Computed values

According to r2SCAN+rVV10, Bi_5/TaC(100) (clean surface) (lowest flat-lying form) has a shortest Bi-Bi internuclear distance in the cluster of 2.96 Å, a min. distance to a surface carbon atom of 2.30 Å, a cluster net charge from Bader analysis of -0.43 e, a Hirshfeld-partitioned net spin moment on the supported cluster of 0.0 μ_B and a binding energy of the cluster to the surface, relative to the free cluster in the same frozen geometry (positive if bound) of 8.83 eV.